DFT results

According to DFT (r2SCAN), Ca2AlCoO5 (space group P1) (remark: not the ground state) has a mean distance from Co to its 4 nearest neighbours of 1.873 Å.
At the DFT-PBEsol level, Ce2Fe3CoP4 (space group C222) shows a mean distance from Co to its 4 nearest neighbours of 2.191 Å.
According to DFT (r2SCAN), La2CoAg3Si4 (space group C222) (remark: not the ground state) has a mean distance from Co to its 4 nearest neighbours of 2.451 Å.